DFT results

1. COSe [No. 160]: r2SCAN+D3(BJ) VRH shear modulus G 4.19 GPa, Young's modulus E in the Hill approximation 10.43 GPa, elastic stiffness c11 10.50 GPa, elastic stiffness c12 3.95 GPa, elastic stiffness c13 1.19 GPa
2. C₁₆F₈I₂ [No. 14], at 4 GPa: r2SCAN+D3(BJ) hole effective mass (harmonic mean over directions) 2.015 m_0
3. KRuO₃ [No. 221]: r²SCAN average volume per atom 11.6 Å^3/atom
4. LaRuPb [No. 129]: r²SCAN ΔHf -0.40 eV atom⁻¹
5. Nb₃W₂ [No. 12]: r²SCAN average distance from each atom to its closest neighbor 2.772 Å, a-axis length 13.39 Å, b 4.556 Å, cell parameter along the c axis 5.636 Å, β angle of the conventional unit cell 98.51 degrees, d_avg (Nb site to first-shell neighbours) 2.954 Å
6. Sn₂Ta₂O₇ [No. 12]: r²SCAN ΔHf -2.39 eV atom⁻¹
7. CuAgC₄N₆ [No. 38], +1% biaxial strain in the (001) plane: r²SCAN electron band mass 0.41 m_0
8. ZrCo₂P₂ [No. 139]: WC DOS near EF (about ±0.2 eV) 0.486 states/eV per atom, degree of spin polarisation around EF 2.09 %, highest spin magnetic moment among all atomic sites 0.471 μ_B, magnetocrystalline anisotropy energy E_MCA (positive favors an easy axis) 0.027 meV/atom, magneto-crystalline anisotropy energy (MAE) per volume (positive values favour an easy axis) 0.347 MJ/m³, orbital moment of the most magnetic element 0.021 μ_B
9. Ti₁₂CO₃N₂ [No. 35], at 7.5 GPa: GGA-PBEsol DOS near EF (about ±0.4 eV) 0.520 states/eV per atom
10. ScRuZn₅ [No. 123]: HSE DOS near EF (about ±0.2 eV) 0.504 states/eV per atom
11. TaNb₂Se₆H₃ [No. 9]: LDA (remark: doubtful: it includes the strain energy of another functional's geometry) energy difference ΔE with respect to the Cm arrangement having 67% dissimilar-atom pairs 0.110 meV/atom
12. orthorhombic CsPbBr₃ [No. 62], +1% uniaxial strain along [001]: MACE-MPA-0 (machine-learned potential) total energy per atom referenced to zero strain 0.161 meV/atom, uniaxial stress (tension positive) 0.133 GPa
13. HfGaS2 [R-3m]: MS1 DOS near EF (about ±0.2 eV) 0.438 states/eV per atom, Fermi-surface average of vF 5.641 10⁵ m/s
14. NbSe₂ [No. 205]: GFN1-xTB (tight binding) bulk elastic modulus 66 GPa; vs observed: NbSe2 (P63/mmc): bulk modulus = 41 GPa
15. Hf₃ZrC₂ [No. 166]: GGA-PBEsol average volume per atom 16.2 Å^3/atom
16. Nb₈V [No. 139]: LDA DOS near EF (about ±0.2 eV) 1.478 states/eV per atom
17. CoNi₂Pd₂ [No. 139]: EAM (force field) bulk elastic modulus 162 GPa
18. Ag₂FeSe₂O₆ [No. 166]: HSE (remark: not the ground state; doubtful) calculated band gap 1.54 eV
19. ScAg₂O₄ [No. 88], -0.75% uniaxial strain along [001]: GGA-PBEsol average volume per atom 11.3 Å^3/atom
20. ZrPdNi₂Si₄ [No. 6]: GGA-PBEsol DOS near EF (about ±0.2 eV) 0.409 states/eV per atom
21. Ti8Ni [I4/mmm]: LDA (remark: doubtful: it includes the strain energy of another functional's geometry) ΔHf -0.01 eV atom⁻¹
22. Co2Pt [Cmcm], -3.6% uniaxial strain along [100], other dimensions held: HSE net magnetization 1.49 μ_B/atom
23. V₆Cr₅Tl [No. 71]: HSE (remark: doubtful: it includes the strain energy of another functional's geometry) ΔHf 0.45 eV atom⁻¹
24. ZrWN₂ [No. 174]: TPSS ΔHf -1.02 eV atom⁻¹